Compound & Space group & System & Method & Result \\
\hline
tetragonal Al$_{14}$GeTa$_2$Zn$_3$ & P4/nmm & - & r2SCAN & average volume per atom 15.7 A^3/atom \\
trigonal C$_7$MgSi$_7$ & P3m1 & - & HSE06 with spin-orbit coupling where it matters, averaged at 300 K, over all directions & average hole effective mass (HSE06) 1.00 m₀ \\
rhombohedral HfN$_2$Zn & R-3m & - & r2SCAN & theoretical direct band gap 2.46 eV; theoretical E$_g$ (with SOC) 1.52 eV \\
rhombohedral MgNaScSe$_2$Te & R-3m & - & r2SCAN & theoretical E$_g$ 0.68 eV \\
zinc-blende Sn$_{0.5}$Si$_{0.5}$ & - & temperature: 300 & Boltzmann equation in r2SCAN & isotropic average of the lattice thermal conductivity at 300 K at the r2SCAN level 81.5 W m⁻¹ K⁻¹; r2SCAN BTE phonon thermal conductivity κ$_{ph}$ in the direction of poorest heat conduction at 300 K 81.52 W m⁻¹ K⁻¹; ratio of largest to smallest principal lattice thermal conductivity at 300 K from the phonon Boltzmann equation at the r²SCAN level 1.00; r2SCAN BTE mode-averaged phonon linewidth normalized by frequency at 300 K 0.13 %; off-diagonal fraction κ$_{OD}$/κ$_L$ at 300 K (BTE, r2SCAN) 0.31 % \\
ZrCr2 & I41/amd & (310) surface & r2SCAN & E$_{vac}$ − E$_F$ 3.71 eV \\
rhombohedral BeIr$_7$Pt$_9$Si$_7$ & R3m & - & r2SCAN & shear modulus of elasticity 87 GPa; Young's modulus E 233 GPa \\
orthorhombic Ba$_4$FGe$_4$H$_5$Pd$_2$Rh$_2$Sr & Imm2 & - & PBEsol & enthalpy of formation -0.90 eV atom⁻¹ \\